CdHgZn2S4 (space group P3m1), superlattice, 1/1 stacking / PET-MAD-S 1.6+D3(BJ) (machine-learned potential) / formation energy per atom: -0.77 eV atom⁻¹